bare (111)-oriented iridium surface, surface Ir atom (bonded to 9 Ir, and to Mo of the adsorbate; 0.2 Å above the adsorbate-free surface's top heavy atom) beside intact adsorbed MoF6, adsorbate coverage of 0.98 per nm² by r2SCAN+rVV10 (remark: partly dissociated, with a bond stretched by over 18%) -> shortest bond length Ir-Ir 2.71 Å, longest bond length Ir-Ir 2.80 Å, bond length Ir-Mo (to the adsorbate) 2.37 Å